Simulation summary

Li$_{2}$BaGeO$_{4}$(100) (space group No. 121) (8.1 Å slab) was studied in rigid-ion Morse (force field), where its surface energy σ equals 0.89 J/m².

ScMo$_{5}$(100) (space group No. 65) (11.1 Å slab) was studied in optPBE-vdW, where its work function Φ equals 4.51 eV.